We ran HSE06 hybrid DFT on AuBa2Pt (space group Amm2) (P = 1.5 GPa) and found that its frequency of the lowest Γ-point optical mode (negative values denote imaginary frequencies) is 52.31 1/cm.

When Cs2RbRhF6 (space group R-3) is calculated with DFT (PBEsol), the frequency of the lowest Γ-point optical mode (negative values denote imaginary frequencies) is 21.67 1/cm, the relative permittivity ε_r (electronic contribution, averaged over directions) is 2.559, the polarization-averaged long-wavelength refractive index is 1.600 and the extraordinary minus ordinary refractive index is 0.001.

We ran PET-MAD-S 1.6 (machine-learned potential) on B4HfNi4Zr (space group Cmmm) and found that its frequency of the lowest Γ-point optical mode (negative values denote imaginary frequencies) is 137.2 1/cm.

When LaRu3Ta2 (space group P4/mmm) is calculated with DFT (PBEsol), the frequency of the lowest Γ-point optical mode (negative values denote imaginary frequencies) is 59.16 1/cm.

We ran PET-MAD-S 1.6 (machine-learned potential) on S5SeSr6 (space group C2/m) and found that its frequency of the lowest Γ-point optical mode (negative values denote imaginary frequencies) is 97.06 1/cm, its average κ_L at 300 K is 7.103 W/m·K and its directionally averaged lattice thermal conductivity at 300 K without isotope scattering is 7.163 W/m·K.

We ran r²SCAN+rVV10 on C2CoN2SSe (space group Cm) and found that its frequency of the lowest Γ-point optical mode (negative values denote imaginary frequencies) is 102.3 1/cm.

We ran r2SCAN meta-GGA on monoclinic yttrium oxide (space group C2/m) (+2.25% axial strain along [100] at fixed cross-section) and found that its frequency of the lowest Γ-point optical mode (negative values denote imaginary frequencies) is 90.45 1/cm.

We ran DFT (PBEsol) on AlB4N3P2 (space group Imm2) and found that its frequency of the lowest Γ-point optical mode (negative values denote imaginary frequencies) is 182.2 1/cm.

When BaCu2P4 (space group I4/mmm) is calculated with MACE-MPA-0 (machine-learned potential), the frequency of the lowest Γ-point optical mode (negative values denote imaginary frequencies) is 44.88 1/cm.

We ran r2SCAN meta-GGA on In6PAs5 (space group C222) and found that its frequency of the lowest Γ-point optical mode (negative values denote imaginary frequencies) is 53.05 1/cm, its average κ_L at 300 K is 24.21 W/m·K and its directionally averaged lattice thermal conductivity at 300 K without isotope scattering is 24.25 W/m·K.

When BaCaIn2Mg2 (space group P-3m1) is calculated with HSE06 hybrid DFT, the frequency of the lowest Γ-point optical mode (negative values denote imaginary frequencies) is 57.48 1/cm.

When Al3BCr8 (space group P422) is calculated with r2SCAN meta-GGA, the frequency of the lowest Γ-point optical mode (negative values denote imaginary frequencies) is 63.34 1/cm.

Experiment gives unstrained Al4CO4 (orthorhombic) a refractive index of 2.01 (at 589 nm, greatest principal value). When Al4CO4 (space group Cmc21) (+2% uniaxial strain along [010]) is calculated with DFT (PBEsol), the frequency of the lowest Γ-point optical mode (negative values denote imaginary frequencies) is 147.9 1/cm, the relative permittivity ε_r (electronic contribution, averaged over directions) is 3.349 and the polarization-averaged long-wavelength refractive index is 1.830.

When Sn7Ge3PbSi (space group P3m1) (at 1.5 GPa) is calculated with r2SCAN meta-GGA, the frequency of the lowest Γ-point optical mode (negative values denote imaginary frequencies) is 25.15 1/cm.

When NiAs-type niobium monosulfide (uniaxial strain ε = -1% along [1-100]) is calculated with DFT (PBEsol), the frequency of the lowest Γ-point optical mode (negative values denote imaginary frequencies) is 151.7 1/cm.

When SiSn (space group Cm) is calculated with PET-OMat-S (machine-learned potential), the frequency of the lowest Γ-point optical mode (negative values denote imaginary frequencies) is 52.59 1/cm.

When Zn2Cd4SeTe5 (space group P3m1) (+1.5% biaxial strain in the (0001) plane) is calculated with Stillinger-Weber (force field), the frequency of the lowest Γ-point optical mode (negative values denote imaginary frequencies) is 25.98 1/cm.

We ran SevenNet-l3i5 (machine-learned potential) on AsO2Sc2 (space group I4/mmm) and found that its frequency of the lowest Γ-point optical mode (negative values denote imaginary frequencies) is -64.37 1/cm.

We ran EAM (force field) on NiZr3 (space group P4/mmm) and found that its frequency of the lowest Γ-point optical mode (negative values denote imaginary frequencies) is 117.3 1/cm.

We ran r²SCAN+D3(BJ) on Ag2BInS4 (space group I-4) ((001) in-plane biaxial strain of +3%) and found that its frequency of the lowest Γ-point optical mode (negative values denote imaginary frequencies) is 23.22 1/cm, its relative permittivity ε_r (electronic contribution, averaged over directions) is 6.797 and its polarization-averaged long-wavelength refractive index is 2.607.

When C2CdGe3 (space group P3m1) (P = 5 GPa) is calculated with DFT (PBEsol), the frequency of the lowest Γ-point optical mode (negative values denote imaginary frequencies) is 57.56 1/cm.

We ran DFT (PBEsol) on Ge2NiY (space group R-3m) and found that its frequency of the lowest Γ-point optical mode (negative values denote imaginary frequencies) is 140.2 1/cm, its ab-plane electron-phonon resistivity at 300 K is 16.89 micro-ohm cm, its phonon-limited resistivity along the c axis at 300 K is 18.21 micro-ohm cm, its λ_e-ph is 0.267 and its 300 K electron mean free path is 10.99 nm.

We ran DFT (PBEsol) on Ru5Cu (space group P-6m2) and found that its frequency of the lowest Γ-point optical mode (negative values denote imaginary frequencies) is 77.94 1/cm, its ab-plane electron-phonon resistivity at 300 K is 9.383 micro-ohm cm, its phonon-limited resistivity along the c axis at 300 K is 20.08 micro-ohm cm, its λ_e-ph is 0.442 and its 300 K electron mean free path is 5.971 nm.

When CsLi2AsBr6 (space group R-3) is calculated with DFT (PBEsol), the frequency of the lowest Γ-point optical mode (negative values denote imaginary frequencies) is 32.92 1/cm, the relative permittivity ε_r (electronic contribution, averaged over directions) is 3.565, the polarization-averaged long-wavelength refractive index is 1.888 and the extraordinary minus ordinary refractive index is -0.244.

We ran r2SCAN meta-GGA on K2Ba2BiSb (space group P-4m2) (-0.75% biaxial strain in the (100) plane) and found that its frequency of the lowest Γ-point optical mode (negative values denote imaginary frequencies) is 29.48 1/cm, its relative permittivity ε_r (electronic contribution, averaged over directions) is 5.789 and its polarization-averaged long-wavelength refractive index is 2.406.

When Z phase (CrNTa) ((100) in-plane biaxial strain of -0.5%) is calculated with DFT (PBEsol), the frequency of the lowest Γ-point optical mode (negative values denote imaginary frequencies) is 108.2 1/cm.

We ran rVV10 on 3R-molybdenum disulfide (uniaxial strain ε = +1% along [1-100]) and found that its frequency of the lowest Γ-point optical mode (negative values denote imaginary frequencies) is 267.9 1/cm.

When B7N5P2 (space group I-4m2) (P = 20 GPa) is calculated with DFT (PBEsol), the frequency of the lowest Γ-point optical mode (negative values denote imaginary frequencies) is 217.7 1/cm, the average κ_L at 300 K is 280.4 W/m·K, the κ_L (⊥ c, 300 K) is 339.7 W/m·K and the directionally averaged lattice thermal conductivity at 300 K without isotope scattering is 320.8 W/m·K.

When MoSiTi (space group P4/nmm) is calculated with DFT (PBEsol), the frequency of the lowest Γ-point optical mode (negative values denote imaginary frequencies) is 144.5 1/cm.

We ran DFT-LDA on Sn2Si2CGe3 (space group Amm2) (at 8 GPa) and found that its frequency of the lowest Γ-point optical mode (negative values denote imaginary frequencies) is 32.01 1/cm.

We ran DFT (PBEsol) on Al5RhZr (space group P4/mmm) and found that its frequency of the lowest Γ-point optical mode (negative values denote imaginary frequencies) is 148.7 1/cm, its ab-plane electron-phonon resistivity at 300 K is 10.37 micro-ohm cm, its phonon-limited resistivity along the c axis at 300 K is 16.38 micro-ohm cm, its λ_e-ph is 0.306 and its 300 K electron mean free path is 13.39 nm.

We ran r²SCAN+D3(BJ) on HfS3SeSn (space group Cm) (lattice parameters set to HfPtS3Se values) and found that its frequency of the lowest Γ-point optical mode (negative values denote imaginary frequencies) is 34.50 1/cm.